First-principles data

With WC, we obtain for Mo2SiGe3 [Amm2] a DOS near EF (about ±0.2 eV) of 0.181 states/eV per atom.

Calculations on tetragonal TiVNi2Si4 [P4/mmm] with LDA (VWN) yield a DOS near EF (about ±0.2 eV) of 0.669 states/eV per atom, a spin polarization P close to the Fermi level of 18.27 % and a largest local magnetic moment (spin contribution) of 0.450 Bohr magnetons.